- amorphous InGaZnO4 (cooled at 3 K/ps), O atom (bonded to 1 In, 2 Ga and 1 Zn; to 1 In and 2 Ga without the defect; 2.80 Å from the defect) at an O vacancy holding one H (charge +1; as H on metal; the missing O was bonded to 2 Ga and 2 Zn; nearest metals Zn at 1.6 Å, Zn at 2.2 Å, Ga at 2.3 Å, Ga at 2.6 Å and Ga at 3.5 Å): HSE06 on r2SCAN geometries (remark: such values missed their lab check; a learned potential made the glass) quadrupole coupling C_Q of ¹⁷O 5.52 MHz